Computed values

compound; space group; method; vibrational free energy (50 K) [meV/atom]; vibrational free energy (100 K) [meV/atom]; vibrational free energy (200 K) [meV/atom]; vibrational free energy (298 K) [meV/atom]; vibrational free energy (600 K) [meV/atom]; vibrational free energy (1000 K) [meV/atom]
ZnZr₂; I4/mmm, No. 139; r2SCAN; 25; 20; -3; -37; -185; -441
Y3Ag4InS8; R-3m; r²SCAN+rVV10; 27; 21; -3; -39; -190; -449